First-principles data

Q: What does r2SCAN give for a dilute B solute on Si's site in YAg2Si2 in I4/mmm?
A: The solution energy referenced to the solute chemical potential at saturation is 1.39 eV and the volume change is -10.0 Å³ per solute atom.